First-principles data

CF5NS2 [P-1], pressurized to 2 GPa / PBE0 / theoretical band gap: 5.14 eV
Ga4AlN2P3 [R3m] / rMGGAC / theoretical band gap: 0.00 eV
CaPS3 [R-3] / DFT-LDA / volume: 22.0 Å³/atom
MgZnCd2Te4 [Cm], +3% equibiaxial strain in (010), other strain components zero / DFT-LDA / energy relative to the unstrained cell: 18.58 meV/atom / mean in-plane stress, positive in tension: 3.010 GPa
BaHOAt [C2/m] / DFT (PBEsol) (remark: doubtful) / hole mass (harmonic mean over directions): 1.126 m_e
Na3TaSe4 [I-42m] / r2SCAN meta-GGA / mean electronic relative permittivity: 3.594 / long-wavelength refractive index (mean over directions): 1.896 / birefringence (extraordinary less ordinary index): -0.015
Ba2Au2Sn [Immm], biaxial ε_∥ = -1.5%, (100) plane / r2SCAN meta-GGA / density of states within about 0.2 eV of the Fermi level: 0.288 states/eV per atom / energy relative to the unstrained cell: 2.746 meV/atom / mean in-plane stress, positive in tension: -0.993 GPa
CsAg2F3 [Immm] / MS1 / mean electron effective mass: 0.47 m_e
Mg6Al2N [Fm-3m] / SCAN+rVV10 / volume: 17.9 Å³/atom
BaRhSiO6 [P312] / HSE12s (remark: without LO-TO splitting) / highest zone-center phonon frequency: 764 cm-1
B6P2AsSb3 [P3m1], biaxial ε_∥ = -1.6%, (10-10) plane / r2SCAN meta-GGA / energy relative to the unstrained cell: 8.338 meV/atom / mean in-plane stress, positive in tension: -5.608 GPa
La3In2 [Immm] / BLYP (remark: doubtful: it relaxed to a cell whose proportions differ from the given one's by over 8%) / volume: 35.4 Å³/atom